DFT results

Crystal, Symmetry, Method, Bulk modulus K [GPa]
Ta3Nb3Sn2, "R32, rhombohedral", r2SCAN, 181
Hf4Ni4GaGe2Sb, "I-42m, tetragonal", r2SCAN, 150